Q: What does HSE03 give for the (11-20) surface of Pb4SnS4Te (R3m) (8.5 Å film) (remark: doubtful: the cells may differ in a second way, such as a distortion that only some of them made, so their differences needn't come from the stated change)?
A: The theoretical band gap Eg is 1.46 eV.

Task: estimate the PET-MAD-S 1.6 (machine-learned potential) result for orthorhombic Zr₄Ti₄Zn₄Ga₃Si (No. 23).
Answer: transverse acoustic velocity vT in polycrystalline form 2.924 km/s and θD from elastic constants 379.0 K

Q: What does hybrid DFT (HSE06) give for Sn_Bi in trigonal Pt₂BiTe₃ (No. 164) (1/6 substitution)?
A: The density of electronic states g(E) within roughly 0.4 eV on either side of the Fermi level is 0.322 states/eV per atom.

Task: estimate the DFT (LDA) result for a sheet of Sb2OSSe (C2/m) (2 layers).
Answer: ionization energy 5.23 eV

Q: What does optPBE-vdW give for the (112̄0) facet of trigonal TaNb₂VN₄ (No. 156) (slab thickness = 5.8 Å) (remark: doubtful)?
A: The workfunction is 4.33 eV.

Q: What does DFT (r2SCAN) give for the (110) surface of PaO2 (Fm-3m) (7.6 Å film)?
A: The theoretical band gap Eg is 0.00 eV.

Task: estimate the DFT (PBEsol) result for orthorhombic Ti₃Ir₂NiGa₂Si (No. 38).
Answer: atomic volume 14.1 A^3/atom

Q: What does AM05 give for V_Hf⁰ in tetragonal HfPt₂Si₂ (No. 139) (25-atom supercell, referenced to the pure elements) (remark: doubtful: it includes the strain energy of another functional's geometry)?
A: The formation enthalpy is 2.57 eV.